Simulation summary

formula & space group & functional & remark & highest Γ-point phonon frequency [cm⁻¹] \\
\hline
LiH4WNS4 & I-4 & optPBE-vdW & without LO-TO splitting & 3253 \\